With r2SCAN molecular dynamics, we obtain for the recoil ejection of Si(CH3) from the surface of α-cristobalite SiO2(101) with 4.9 Si-CH3 per nm² (kick along the outward normal to the group Si(CH3) as a whole, which has 3 Si-O bonds to the surface and whose Si lies 2.42 Å below the highest atom, 1.63 nm² cell at 0 K) (remark: not checked against measurements; a weaker kick already tears the group apart; the threshold for a recoil of one of its atoms alone could be quite different) a threshold recoil energy (at which the Si leaves as SiO) of 26.6 eV.